Computed values

We ran r2SCAN on amorphous Sr0.7Ga0.3O1.15 on a Ge substrate (remark: a learned potential made the glass; this method failed its lab check) and found that its density of the insulating layer is 4.501 g/cm3 and its electronic contribution to the insulator's dielectric constant is 3.197.

When a native calcium interstitial in double perovskite Ca3O6Te (under the most favorable growth conditions for the defect) is calculated with r2SCAN with HSE06 band edges (remark: further charges may be stable), the E_f(q = +2, EF = E_VBM) is -1.33 eV.

When Na6AgBr8 (Fm-3m) is calculated with HSE06, the maximum magnitude of the atomic-sphere moment μ(Ag) is 0.30 μ_B and the maximum magnitude of the atomic-sphere moment μ(Br) is 0.11 μ_B.

We ran r2SCAN + SOC on Mn3Nb2Si (No. 194) and found that its orbital moment μL of Mn for spins parallel to the c axis is 0.009 μ_B and its orbital magnetic moment of manganese with spins along the a axis is 0.008 μ_B.